C54-TiSi$_{2}$ (100), 4.8 Å thick / PET-OMat-S (machine-learned potential) / γ$_{surf}$: 1.93 J/m²
Cs$_{2}$SeBr$_{6}$ (111) (Fm$\bar{3}$m), 12.3 Å thick / DFT (PBEsol) / γ$_{surf}$: 0.07 J/m²
trigonal Te (0001) (P3$_{1}$21), 9.9 Å thick / r2SCAN meta-GGA (remark: doubtful: it includes the strain energy of another functional's geometry) / γ$_{surf}$: 0.37 J/m²
TaNbC2 (C2/m), (010) surface, 4.7 Å film / r2SCAN meta-GGA / γ$_{surf}$: 3.46 J/m²
K2O (P-3), (0001) surface, 9.1 Å film / DFT (PBE) / γ$_{surf}$: 0.00 J/m²
SrZrO3 (Pnma), (100) surface, 11.8 Å film / rigid-ion Morse (force field) / γ$_{surf}$: 1.88 J/m²
InGaAlSb3 (P3m1), (11-20) surface, 4.4 Å film / PET-OMat-S (machine-learned potential) / γ$_{surf}$: 0.36 J/m²
tantalum tungsten carbide (TaWC) (P3m1), (11$\bar{2}$0) surface plane, 4.6 Å thick / DFT (PBE) (remark: doubtful: it includes the strain energy of another functional's geometry) / γ$_{surf}$: 3.48 J/m²
VWSi4 (C2/m), (110) surface, 5.9 Å film / DFT (PBE) / γ$_{surf}$: 2.20 J/m²
TiGeSi (001) (C2/c), 8.6 Å thick / DFT (PBE) (remark: doubtful: it includes the strain energy of another functional's geometry) / γ$_{surf}$: 1.64 J/m²
wurtzite CdSe (10$\bar{1}$0) (P6$_{3}$mc), 3.7 Å thick / DFT (PBE) (remark: doubtful: it includes the strain energy of another functional's geometry) / γ$_{surf}$: 0.19 J/m²
AgGaSeTe (11$\bar{2}$0) (P3m1), 7.7 Å thick / DFT (PBEsol) (remark: doubtful: the cells may differ in a second way, such as a distortion that only some of them made, so their differences needn't come from the stated change) / γ$_{surf}$: -0.17 J/m²
In$_{5}$NP$_{3}$As (010) (Imm2), 8.2 Å thick / DFT-LDA (remark: doubtful: it includes the strain energy of another functional's geometry) / γ$_{surf}$: 0.74 J/m²
B33 ZrNi (010) (Cmcm), 9.9 Å thick / PET-OMAD-S (machine-learned potential) / γ$_{surf}$: 1.43 J/m²
MnP-type NiSi (100) (Pnma), 12.7 Å thick / DFT-LDA (remark: doubtful: it includes the strain energy of another functional's geometry) / γ$_{surf}$: 2.66 J/m²
platinum sulfide (PtS) (P4$_{2}$/mmc), (101) surface plane, 9.0 Å thick / DFT (PBEsol) / γ$_{surf}$: 0.95 J/m²